DFT results

BN in F-43m, Si on N's site
functional: DD-RSH-CAM
remark: this charge state isn't settled
minimum Si–B interatomic distance in charge state 0: 1.79 angstrom
displacement of Si from the lattice site in charge state 0: 0.05 angstrom
minimum Si–B interatomic distance in charge state -1: 1.79 angstrom
displacement of Si from the lattice site in charge state -1: 0.00 angstrom